DFT results

formula  system  functional  remark  CBM weight on Al [%]  CB edge exchange splitting (minority spin minus majority spin) [eV]
heavily aluminum-doped 4H-SiC (P6_3mc) with 0.781% carbon-site substitution (3.8×10²⁰ cm⁻³)  periodic array of neutral dopants, site beside 4 Si (quasi-cubic), at the undoped r2SCAN lattice, site symmetry 3m, no spin-orbit coupling  TASK on r2SCAN geometries  not checked against measurements; another form is close in energy, and other methods may prefer it  0.7  0.009